MgZn$_{3}$S$_{3}$Te (space group P3m1), under +2.25% shear between [0001] and [1-100] by DFT (LDA) -> m$_{h}$* (harmonic average over directions) 0.293 m_e
LuAlH$_{6}$ (space group R-3m), P = 2 GPa by r2SCAN+D4 (remark: doubtful) -> m$_{h}$* (harmonic average over directions) 0.457 m_e
As4Se2S3 (space group C2/c) by rev-vdW-DF2 (remark: doubtful) -> m$_{h}$* (harmonic average over directions) 0.380 m_e
SrMoS$_{4}$ (space group I4$_{1}$/amd), +4.5% (001) biaxial strain by DFT-PBEsol -> m$_{h}$* (harmonic average over directions) 1.820 m_e, E$_{strained}$ − E$_{unstrained}$ 14.43 meV atom⁻¹, ⟨σ$_{∥}$⟩ (tension positive) 1.674 GPa
Ba$_{2}$SbBr (space group R-3m) by rSCAN -> m$_{h}$* (harmonic average over directions) 0.697 m_e
Ge2H4O2SSe (space group Pc), at 4 GPa by optB88-vdW -> m$_{h}$* (harmonic average over directions) 1.062 m_e
NaCu$_{2}$VS$_{4}$ (space group P-42m) by vdW-DF3-opt1 -> m$_{h}$* (harmonic average over directions) 0.793 m_e
Mg$_{2}$BeZn$_{2}$Te$_{5}$ (space group I-4m2) by DFT-PBEsol -> m$_{h}$* (harmonic average over directions) 0.316 m_e
GaAlBP3 (space group Cm), on the lattice of GaAlBAs3 by DFT (LDA) -> m$_{h}$* (harmonic average over directions) 0.244 m_e
AgAlClBr3 (space group P1) by DFT-PBEsol -> m$_{h}$* (harmonic average over directions) 2.004 m_e
Mg$_{2}$Cd$_{8}$S$_{6}$TeSe$_{3}$ (space group Pm), P = 2 GPa by TASK -> m$_{h}$* (harmonic average over directions) 0.635 m_e
C16H11ClO (space group P1), +0.75% uniaxial strain along [010] by rVV10 -> m$_{h}$* (harmonic average over directions) 2.645 m_e, E$_{strained}$ − E$_{unstrained}$ 0.010 meV atom⁻¹, tension-positive uniaxial stress 0.063 GPa
C$_{4}$H$_{10}$Te (space group P1) by optB88-vdW -> m$_{h}$* (harmonic average over directions) 3.718 m_e
CsPbSb (space group P6$_{3}$mc) by DFT-PBEsol -> m$_{h}$* (harmonic average over directions) 0.309 m_e, Voigt–Reuss–Hill shear modulus 10.69 GPa, modulus of elasticity (Hill average) 27.23 GPa, C11 33.98 GPa, C12 15.31 GPa
GeBr$_{4}$ (tetrabromogermane) (space group I-42m) by rVV10 -> m$_{h}$* (harmonic average over directions) 1.413 m_e
ScAl$_{6}$GaAs$_{8}$ (space group P3m1) by DFT-PBEsol -> m$_{h}$* (harmonic average over directions) 0.278 m_e
C14H16Cl2N2O6 (space group P-1), +1.2% biaxial strain in the (100) plane by r2SCAN+D3(BJ) (remark: doubtful) -> m$_{h}$* (harmonic average over directions) 4.458 m_e
pyrite-type platinum dinitride, under uniaxial strain of +1.5% in the [001] direction, other dimensions fixed by DFT-PBEsol (remark: doubtful) -> m$_{h}$* (harmonic average over directions) 0.252 m_e
beta-tetrathiafulvalene (C$_{6}$H$_{4}$S$_{4}$) by HSE06+D3 (remark: doubtful) -> m$_{h}$* (harmonic average over directions) 3.000 m_e
PN$_{2}$Cl$_{5}$ (space group P1), P = 1.5 GPa by r2SCAN+D4 -> m$_{h}$* (harmonic average over directions) 3.769 m_e
CsCu$_{2}$P (space group I4$_{1}$/amd), P = 1 GPa by AK13 (remark: doubtful) -> m$_{h}$* (harmonic average over directions) 1.245 m_e
BiO$_{2}$ (dibismuth tetroxide) (space group C2/c), +3% (100) biaxial strain by DFT (r2SCAN) (remark: doubtful) -> m$_{h}$* (harmonic average over directions) 2.187 m_e
alpha-cristobalite germanium(IV) oxide, +0.8% (100) biaxial strain by DFT-PBEsol -> m$_{h}$* (harmonic average over directions) 2.773 m_e, E$_{strained}$ − E$_{unstrained}$ 0.040 meV atom⁻¹, ⟨σ$_{∥}$⟩ (tension positive) 0.398 GPa
PbZn$_{2}$O$_{3}$ (space group Immm) by AM05 -> m$_{h}$* (harmonic average over directions) 0.781 m_e
Si$_{2}$C$_{3}$ (space group C2/m) by DFT (r2SCAN) -> m$_{h}$* (harmonic average over directions) 0.404 m_e
CsBrF6 (space group R-3m), +1.5% uniaxial strain along [0001] by DFT-PBEsol (remark: doubtful) -> m$_{h}$* (harmonic average over directions) 6.207 m_e
SeS (selenium monosulfide) (space group P1) by rev-vdW-DF2 (remark: doubtful: it relaxed to a cell whose proportions differ from the given one's by over 8%) -> m$_{h}$* (harmonic average over directions) 0.438 m_e
Cd$_{2}$HfZrN$_{4}$ (space group P2/m), same cell size and shape as Mg$_{2}$HfZrN$_{4}$ by HISS+SOC (remark: doubtful) -> m$_{h}$* (harmonic average over directions) 0.535 m_e
andalusite (Al$_{2}$SiO$_{5}$), P = 4 GPa by DFT-PBEsol -> m$_{h}$* (harmonic average over directions) 3.066 m_e, median of the energy distribution of optical transitions 12.77 eV
C10H8BrAs3O2 (space group P21/m) by rVV10 -> m$_{h}$* (harmonic average over directions) 1.316 m_e
BaF$_{2}$ (barium difluoride) (space group P6$_{3}$/mmc), P = 16 GPa by DFT (r2SCAN) -> m$_{h}$* (harmonic average over directions) 1.956 m_e, median of the energy distribution of optical transitions 14.27 eV
Cu$_{2}$InGaS$_{4}$ (space group I-42m), P = 3 GPa by TASK -> m$_{h}$* (harmonic average over directions) 0.483 m_e